Calculated properties

[WC] orthorhombic Bi1 Cd2 O6 P1 (space group Cmc2₁): computed smallest direct gap = 2.668 eV
[HSE06+D3] Ga2ScB3N6 (space group P-62m), on the lattice of Ga2AlB3N6 (remark: doubtful): effective mass of electrons = 1.35 mₑ
[DFT (LDA)] orthorhombic VFeIr₂ intermetallic (space group Pmmm): computed energy band gap = 0.00 eV
[DFT-HSE06] triclinic Ba1 P10 Si7 (space group P1), under biaxial strain of -1.6% in the (001) plane: computed smallest direct gap = 1.467 eV, strain energy per atom = 4.905 meV per atom, mean in-plane normal stress in the tension-positive convention = -2.441 GPa
[DFT-PBEsol] tetragonal CoAg₈ intermetallic (space group I4/mmm): mean atomic volume = 16.1 Å3/atom
[DFT-PBEsol] tetragonal lutetium nickel silicide (LuNi₂Si₃) (space group I4/mmm): ΔHf = -0.76 eV/atom
[SOGGA11] orthorhombic hafnium titanium chromium nitride (Hf₂TiCrN₄) (space group Imma), Imma site ordering, fraction of unlike pairs = 62%: net spin moment = 0.12 μB/atom
[PET-OMAD-S (machine-learned potential)] monoclinic Ag1 Cu3 S8 Si2 Zn2 (space group C2): incompressibility = 84 GPa